Q: What does r²SCAN+rVV10 give for tetragonal cesium rubidium silver bromide Cs₂RbAg₂Br₇ [I4/mmm]?
A: The L* value is 29, the CIE a* is 21, the CIELAB b* (+ yellow, − blue) is 23 and the CIELAB chroma C* is 31.

Q: What does r²SCAN+rVV10 give for Cs2ZrIBr5 [I4mm]?
A: The C11 is 26.4 GPa, the C12 is 6.0 GPa, the C13 is 11.3 GPa, the C33 is 21.6 GPa, the C44 is 10.6 GPa and the C66 is 5.8 GPa.

Task: estimate the DFT-r2SCAN result for tetragonal calcium nickel germanide CaNiGe [P4/nmm].
Answer: avg. Im ε_inter for λ from 800 to 2500 nm 17

Task: estimate the DFT-r2SCAN result for orthorhombic Sc₄GaSbO [Cmcm].
Answer: Sc 3d partial density of states at the Fermi level per eV per Sc atom 0.83, Ga 4s partial density of states at the Fermi level per eV per Ga atom 0.008, Ga 4p partial density of states at the Fermi level per eV per Ga atom 0.28, Sb 5s partial density of states at the Fermi level per eV per Sb atom 0.006, Sb 5p partial density of states at the Fermi level per eV per Sb atom 0.096 and O 2p partial density of states at the Fermi level per eV per O atom 0.041